DFT results

Crystal & Case & Method & Distance from the Mo atom to its nearest neighbour, O (charge +2) [Å] & Distance from the Mo atom to its nearest neighbour, O (charge +1) [Å] & Distance from the Mo atom to its nearest neighbour, O (charge -1) [Å] \\
\hline
rhombohedral BaTiO3 & Mo_{i} & hybrid DFT (HSE06) & 2.03 & 2.05 & 2.06 \\